Simulation summary

According to ωB97M-V/SMD//B3LYP-D4, the aqueous cleavage of the W-N bond of WO2(OH)-NHWO2OH (a cluster model of the oxidised surface of a nitride of W) by acid hydrolysis with H3O⁺ (3 further explicit waters, etchant at 1 mol/L, hydrolysis) (remark: this method missed its lab check; includes the metal's uptake of water; the metal may hold too few waters; forms with a further bridge, which can be much lower, were left out) has a G_rel of the reactant complex (RC) at 25 °C, with the infinitely separated reactants set to zero of -48.7 kJ/mol, a Gibbs free energy of activation for W–N bond cleavage at 25 °C relative to the separated reactants of -5.6 kJ/mol and a ΔG of the product complex vs. separated reactants (25 °C) of -91.7 kJ/mol.